First-principles data

When a FePt2Ni4(11-20) slab (space group R-3m) (6.6 Å film) is calculated with DFT-PBE, the net moment is 0.96 μB per atom.
When a rock-salt MnO(001) slab (space group Fm-3m) (8.9 Å film) is calculated with DFT-PBE (remark: not the ground state), the net moment is 2.43 μB per atom.
We ran DFT-PBEsol on CoSnO3 (space group R32) and found that its net moment is 0.60 μB per atom.
We ran DFT (LDA) on the (11-20) surface of CoAl2 (space group P-3m1) (5.5 Å film) and found that its net moment is 0.21 μB per atom.
We ran DFT-PBE on a 2D form of VOBr and found that its net moment is 0.67 μB per atom.
When an alpha-LiErO2(001) slab (5.2 Å film) is calculated with DFT-PBE, the net moment is 0.75 μB per atom.
We ran DFT-PBEsol on a CrPd3Co2O6(010) slab (space group C2/m) (12.8 Å film) and found that its net moment is 0.34 μB per atom.
We ran DFT (LDA) on a thin (100)-oriented layer of VO2 (about 9 Å thick, with Se for the outermost O) and found that its net moment is 0.33 μB per atom.
When CoNiB (space group Ima2) is calculated with DFT-r2SCAN, the net moment is 0.50 μB per atom.
When a (010)-oriented surface of modderite (CoAs) (7.0 Å film) is calculated with DFT-PBE, the net moment is 0.08 μB per atom.
We ran AM05 on CrNbO4 (space group I-4m2) and found that its net moment is 0.49 μB per atom.
We ran DFT-PBE on the (110) surface of CrVO4 (space group I41md) (9.1 Å film) and found that its net moment is 0.50 μB per atom.
We ran DFT-PBE on a thin (110)-oriented layer of NiZn (about 8 Å thick, with Pt for the outermost Zn) (remark: doubtful) and found that its net moment is 0.10 μB per atom.
When a Fe2CoPd(110) slab (space group P4/mmm) (7.8 Å film) is calculated with DFT-PBE, the net moment is 2.00 μB per atom.
When a (110) film of RuNiAl2 (about 10 Å thick, with Co for the outermost Al) is calculated with DFT-PBEsol, the net moment is 0.47 μB per atom.
When the (001) surface of CoFe (space group Imma) (11.9 Å film) is calculated with DFT-PBEsol, the net moment is 2.20 μB per atom.
We ran DFT-r2SCAN on a VNbO4(100) slab (space group I-4m2) (5.8 Å film) and found that its net moment is 0.27 μB per atom.
We ran DFT-r2SCAN on a FePd(11-20) slab (space group R-3m) (9.5 Å film) and found that its net moment is 1.70 μB per atom.
We ran LDA (VWN) on the (0001) surface of hcp Co (space group P63/mmc) (6.0 Å film) and found that its net moment is 1.72 μB per atom.
When a 2D form of PbMnCl2I2 (space group P2/m) (1 layer) is calculated with PBE+D3(BJ), the net moment is 0.83 μB per atom.
When LiFe6Ge4 (space group R-3m) is calculated with DFT-PBEsol (remark: doubtful), the net moment is 0.98 μB per atom.
We ran PBE+D3(BJ) on a 2D form of VSn2S3Se3 (space group Cm) (1 layer) and found that its net moment is 0.07 μB per atom.
When TiGaCl6 (space group R3) is calculated with DFT (LDA), the net moment is 0.12 μB per atom.
We ran PBE+D3(BJ) on HfZrV2S8 (space group C2/m) and found that its net moment is 0.17 μB per atom.